First-principles data

According to r²SCAN, ordered Ta0.75Nb0.25N in Imm2 ((010) in-plane biaxial strain of +0.5%) has a calculated E_g of 0.00 eV.

According to PBEsol, V2WGe2 in P4/mbm has a formation energy from the elements of -0.14 eV atom⁻¹.